compound; symmetry; theory; result; experiment
BaBiCsO4; I4mm; r2SCANh; "calculated smallest direct band-gap energy E_g,dir 2.71 eV; mass density 7.01 g/cm^3; formation energy ΔE_cp relative to the most competing phases 8 meV per atom"; -
K2HfF6; Cmcm; HSE06 hybrid DFT; calculated smallest direct band-gap energy E_g,dir 9.18 eV; -
Cl6CsV; R-3m; HSE06 hybrid DFT; calculated smallest direct band-gap energy E_g,dir 1.73 eV; -
F6NaPdTl; R3; r2SCAN meta-GGA; calculated smallest direct band-gap energy E_g,dir 1.60 eV; -
Li3As (trilithium arsenide); P63/mmc; HSE06 hybrid DFT; calculated smallest direct band-gap energy E_g,dir 2.51 eV; -
F4H3Na; P6322; HSE06 hybrid DFT; calculated smallest direct band-gap energy E_g,dir 9.58 eV; -
Rb2CuAuI6; C2/m; HSE06 hybrid DFT; calculated smallest direct band-gap energy E_g,dir 1.10 eV; -
KRbS; P-43m; HSE06 hybrid DFT; calculated smallest direct band-gap energy E_g,dir 3.08 eV; -
Bi2O2PtS2; Immm; HSE06 hybrid DFT; "calculated smallest direct band-gap energy E_g,dir 2.34 eV; mass density 9.28 g/cm^3"; -
Li8Sb2Te; Immm; r2SCAN meta-GGA; calculated smallest direct band-gap energy E_g,dir 1.31 eV; -
Ba2Cl2O2Pd; I4/mmm; HSE06 hybrid DFT; calculated smallest direct band-gap energy E_g,dir 1.50 eV; -
Be2Li10O7; P-1; DFT (PBE); calculated smallest direct band-gap energy E_g,dir 4.93 eV; -
Ag2SO4 (silver(I) sulfate); Fddd; DFT-LDA; calculated smallest direct band-gap energy E_g,dir 1.36 eV; -
Na2Pb2S3; C2/c; HSE06 hybrid DFT; calculated smallest direct band-gap energy E_g,dir 1.96 eV; -
ScAsO4 (scandium orthoarsenate); Cmcm; HSE06 hybrid DFT; calculated smallest direct band-gap energy E_g,dir 6.06 eV; -
rock-salt NaBr; Fm-3m; HSE06 hybrid DFT; calculated smallest direct band-gap energy E_g,dir 5.41 eV; band gap 7.5 eV (rock-salt, approximate)
RbI (rubidium iodide); I4/m; HSE06 hybrid DFT; calculated smallest direct band-gap energy E_g,dir 4.67 eV; RbI (rocksalt, Fm-3m): band gap 6.1 eV
CaMn2Cl6; Pnnm; r2SCAN+U; calculated smallest direct band-gap energy E_g,dir 4.53 eV; -
Br6CeCs2Li; Fm-3m; r2SCAN meta-GGA; calculated smallest direct band-gap energy E_g,dir 1.16 eV; -
Tl2SbF5; Cm; PBE0; "calculated smallest direct band-gap energy E_g,dir 5.22 eV; mass density 6.43 g/cm^3; formation energy ΔE_cp relative to the most competing phases 22 meV per atom"; -
Bi2Cl3RhTe3; P31m; HSE06 hybrid DFT; "calculated smallest direct band-gap energy E_g,dir 1.98 eV; calculated energy gap including spin-orbit interaction 1.30 eV"; -
F2LiNa; Fd-3m; HSE06 hybrid DFT; calculated smallest direct band-gap energy E_g,dir 9.62 eV; -
CaMgP2Se6; P-31c; HSEsol; "calculated smallest direct band-gap energy E_g,dir 3.05 eV; mass density 3.89 g/cm^3; formation energy ΔE_cp relative to the most competing phases 25 meV per atom"; -
FeN2Si; Pna21; r2SCAN meta-GGA; calculated smallest direct band-gap energy E_g,dir 0.88 eV; -